Computed values

orthorhombic Rh5Ga2As (010) in Pbam, Rh-terminated, with Ga beneath and, on the other side, RhAs-terminated, with Rh beneath; r²SCAN; average surface energy 1.90 J/m^2; mean surface stress (fxx + fyy)/2 (tension positive) 3.1 N/m